Computed values

r²SCAN+rVV10 run on H-covered 4H-SiC(0001) with bilayer steps, reaction SiCl2(g) + H* → SiHCl2* (insertion in a surface bond) at a surface C atom at a step's edge, 2.62 nm² cell finished: transition-state interatomic distance of the Si–C bond made in the reaction = 2.61 Å, transition-state interatomic distance of the Si–H bond made in the reaction = 1.47 Å, R(C-H) in the transition-state geometry, bond broken = 1.87 Å, lower bound on the imaginary vibrational wavenumber of the transition state = 1094 cm⁻¹